Ba4FeTa10O30 (Imm2) | r2SCAN+U | μ_0M_s 0.077 T
Ce4AsS3 (I4/mmm) | r²SCAN | μ_0M_s 0.007 T | spin polarisation at the Fermi level 1 %
Ba3F8 (Cm) | r²SCAN | μ_0M_s 0.12 T
VCo10B3 (Fm-3m) | r²SCAN | μ_0M_s 0.91 T | spin polarisation at the Fermi level -29 %
Mn6RuRh (P4/mmm) | r²SCAN | μ_0M_s 0.86 T | spin polarisation at the Fermi level -13 %
VWSe4 (P-6m2) | r2SCAN+rVV10 | μ_0M_s 0.094 T | spin polarisation at the Fermi level -37 %
MnIr6Ga5 (Cmmm) | r²SCAN | μ_0M_s 0.33 T | spin polarisation at the Fermi level 31 %
Co2RhIr2 (P-3m1) | r²SCAN | μ_0M_s 0.71 T | spin polarisation at the Fermi level 1 %
Ca2La3NpN6 (P-1) | r²SCAN | μ_0M_s 0.12 T
Mn4Ni15Si (P4/mmm) | r²SCAN | μ_0M_s 1.21 T | spin polarisation at the Fermi level -33 %
Y4NiGa3 (Pmm2) | r²SCAN | μ_0M_s 0.023 T | spin polarisation at the Fermi level 1 %
Eu2Co2O2SeS (P3m1) | r²SCAN | μ_0M_s 0.65 T | spin polarisation at the Fermi level 100 %
Ti11Ni4Zn9 (Cmmm) | r²SCAN | μ_0M_s 0.20 T | spin polarisation at the Fermi level 5 %
TaNi5Rh2 (Pbam) | r²SCAN | μ_0M_s 0.39 T | spin polarisation at the Fermi level -56 %
EuMg2Al2N4 (Cm) | r²SCAN | μ_0M_s 0.74 T
Tl4PbPu3O12 (Im-3m) | r²SCAN | μ_0M_s 0.21 T
Cs2(AsF6)F2 (C2/m) | r²SCAN | μ_0M_s 0.048 T
Tl3U3TiS8 (R-3m) | r2SCAN+rVV10 | μ_0M_s 0.26 T | spin polarisation at the Fermi level 100 %
Gd3BiO4Cl4 (Amm2) | r²SCAN | μ_0M_s 0.38 T
KPuBr5 (C2/c) | r2SCAN+U | μ_0M_s 0.17 T
V2Fe3Co4 (C2/m) | r²SCAN | μ_0M_s 1.34 T | spin polarisation at the Fermi level -35 %
Ba2MnScSe5 (Cmc2_1) | r2SCAN+rVV10 | μ_0M_s 0.19 T | spin polarisation at the Fermi level 100 %
C22H19CuN3O5S (P1) | r2SCAN+rVV10 | μ_0M_s 0.024 T
Ti4Fe3Rh (P4/mmm) | r²SCAN | μ_0M_s 0.11 T | spin polarisation at the Fermi level 46 %
C18H30Ni2O24Zn (C2) | r2SCAN+U+rVV10 | μ_0M_s 0.071 T
YScZr2Sb2 (I4mm) | r²SCAN | μ_0M_s 0.053 T | spin polarisation at the Fermi level -18 %
NaTl2CrF6 (Fm-3m) | r2SCAN+U | μ_0M_s 0.23 T
Ni5CuZn3 (P-62m) | r²SCAN | μ_0M_s 0.11 T | spin polarisation at the Fermi level -35 %
CuUCl6 (C2/m) | r2SCAN+U+rVV10 | μ_0M_s 0.058 T
Sc4InAl (P-6m2) | r²SCAN | μ_0M_s 0.15 T | spin polarisation at the Fermi level 71 %
Co2IrPt3 (Cmmm) | r²SCAN | μ_0M_s 0.84 T | spin polarisation at the Fermi level -9 %
Sr4InN (Cmcm) | r2SCAN+rVV10 | μ_0M_s 0.008 T | spin polarisation at the Fermi level 67 %